Computed values

formula  symmetry  case  theory  result
BaSrTi$_2$O$_6$  No. 107  +1.2% biaxial strain in the (001) plane  PBEsol  strain energy 3.346 meV per atom; average in-plane stress (tensile positive) 3.829 GPa
Bi$_2$Se$_3$  No. 62  -2.4% biaxial strain in the (010) plane, other dimensions held  GFN1-xTB (tight binding)  strain energy 15.47 meV per atom; average in-plane stress (tensile positive) -4.435 GPa
tetragonal YC$_2$  No. 139  +3% biaxial strain in the (100) plane, other dimensions held  MACE-MPA-0 (machine-learned potential)  strain energy 23.79 meV per atom; average in-plane stress (tensile positive) 8.319 GPa
NbNO  No. 109  -1% uniaxial strain along [110]  PBEsol  strain energy 0.728 meV per atom; uniaxial stress σ (positive in tension) -1.728 GPa
ordered Sc$_{0.5}$In$_{0.5}$N  No. 8  -1.5% uniaxial strain along [010]  PET-MAD-S 1.6+D3(BJ) (machine-learned potential)  strain energy 3.007 meV per atom; uniaxial stress σ (positive in tension) -5.430 GPa
InGaN2  R3m  +1% uniaxial strain along [0001], other dimensions held  PET-OMat-S (machine-learned potential)  strain energy 1.231 meV per atom; uniaxial stress σ (positive in tension) 2.855 GPa
ZB GaAs  -  +2.4% biaxial strain in the (110) plane  bond-order (force field)  strain energy 11.78 meV per atom; average in-plane stress (tensile positive) 3.384 GPa
cubic BaTiO3  Pm-3m  +2.4% biaxial strain in the (111) plane  rSCAN  strain energy 17.44 meV per atom; average in-plane stress (tensile positive) 8.923 GPa
rock-salt ZrN  Fm-3m  +2% biaxial strain in the (001) plane, other dimensions held  PET-MAD-S 1.6 (machine-learned potential)  strain energy 15.79 meV per atom; average in-plane stress (tensile positive) 9.943 GPa
NbW$_2$MoSi$_8$  No. 65  -3% biaxial strain in the (100) plane  PBEsol  strain energy 47.52 meV per atom; average in-plane stress (tensile positive) -19.95 GPa
HfWN$_2$  No. 187  -1.2% uniaxial strain along [0001]  CHGNet 0.3.0 (machine-learned potential)  strain energy 1.782 meV per atom; uniaxial stress σ (positive in tension) -4.056 GPa
AgAuS  Fddd  +2.4% biaxial strain in the (001) plane, other dimensions held  PET-OMat-S (machine-learned potential)  strain energy 8.335 meV per atom; average in-plane stress (tensile positive) 2.421 GPa